First-principles data

Crystal & Case & Functional & Remark & Infrared band strength per cell for out-of-plane polarisation [km/mol] \\
\hline
α-cristobalite SiO2(101) with 4.9 single silanols per nm² & band of the bend of CH bonded to two C (mixed with the rock of CH3 bonded to O; the 2nd highest in wavenumber of 8 such; 2 modes per cell) at the reacting site after the step O-H* + SiPh(OMe)3 → O-SiPh(OMe)2* + MeOH, 1.6 nm² cell & rev-vdW-DF2 & not checked against measurements; the product may have lower forms & 0.3 \\